{"formula": "TlDy", "sg": "Pm-3m", "xc": "rev-vdW-DF2+U", "density of states within about 0.2 eV of the Fermi energy [states/eV per atom]": 4.614, "mean Fermi velocity ⟨vF⟩ [10⁵ m/s]": 1.018, "spin polarisation in the vicinity of the Fermi level [%]": -82.79, "maximum site-projected spin moment [Bohr magnetons]": 4.662}